Compound; Symmetry; System; Theory; Remark; Result; lab value
Pb3SSe2; P-3m1, no. 164; -; PBEsol; -; "electronic density of states near the Fermi level (within about 0.2 eV) 0.326 states/eV per atom; Voigt–Reuss–Hill shear modulus 15.58 GPa; modulus of elasticity (Hill average) 42.66 GPa; single-crystal elastic constant C11 77.16 GPa; single-crystal elastic constant C12 45.35 GPa; single-crystal elastic constant C13 47.79 GPa"; -
Fe2PtNi; Cmmm, no. 65; -1% biaxial strain in the (010) plane; PBE; -; "electronic density of states near the Fermi level (within about 0.2 eV) 0.613 states/eV per atom; spin polarization near EF -36.61 %; maximum site-projected spin moment 2.711 μB"; -
TiW; Cmmm; +0.8% biaxial strain in the (010) plane; PBE; -; "electronic density of states near the Fermi level (within about 0.2 eV) 1.429 states/eV per atom; Fermi-surface average of vF 3.900 10⁵ m/s; E_strained − E_unstrained 1.627 meV atom⁻¹; ⟨σ∥⟩ (tension positive) 2.351 GPa"; -
B2 CoFe; Pm-3m, no. 221; -; optB88-vdW; -; "electronic density of states near the Fermi level (within about 0.2 eV) 0.825 states/eV per atom; Fermi-surface average of vF 3.527 10⁵ m/s; spin polarization near EF -62.71 %; maximum site-projected spin moment 2.715 μB; E − E(Amm2) -38.72 meV atom⁻¹"; ordered moment 3 μB (CuZn type, for Fe, ordered state)
TiMoN2; P-3m1, no. 164; -; PW91; doubtful; "electronic density of states near the Fermi level (within about 0.2 eV) 0.296 states/eV per atom; Fermi-surface average of vF 3.301 10⁵ m/s"; -
MoTiSSe3; P3m1, no. 156; at 3 GPa; PBE; -; electronic density of states near the Fermi level (within about 0.2 eV) 0.350 states/eV per atom; -
WC-type MoN; P-6m2; -; PBE; -; "electronic density of states near the Fermi level (within about 0.2 eV) 0.556 states/eV per atom; Fermi-surface average of vF 6.169 10⁵ m/s"; -
GaAl2As2Bi; P3m1; on the lattice of GaAl2As2Sb; PBEsol; -; "electronic density of states near the Fermi level (within about 0.2 eV) 0.045 states/eV per atom; Voigt–Reuss–Hill shear modulus 30.54 GPa; modulus of elasticity (Hill average) 79.42 GPa; single-crystal elastic constant C11 111.2 GPa; single-crystal elastic constant C12 46.88 GPa; single-crystal elastic constant C13 38.06 GPa"; -
Ti3Co3Ge2Si; P-6, no. 174; +2.4% uniaxial strain along [1-100]; LDA; -; electronic density of states near the Fermi level (within about 0.2 eV) 0.835 states/eV per atom; -
ZrMoCSi; R3m, no. 160; -; revTPSS; -; "electronic density of states near the Fermi level (within about 0.2 eV) 0.351 states/eV per atom; Fermi-surface average of vF 3.031 10⁵ m/s"; -
CaZrPt6B; P4mm, no. 99; -; LAK; -; electronic density of states near the Fermi level (within about 0.2 eV) 0.247 states/eV per atom; -
ThOs2B2; Fddd, no. 70; +1.5% biaxial strain in the (010) plane, other dimensions held; PBEsol; -; "electronic density of states near the Fermi level (within about 0.2 eV) 0.310 states/eV per atom; E_strained − E_unstrained 10.34 meV atom⁻¹; ⟨σ∥⟩ (tension positive) 7.161 GPa"; -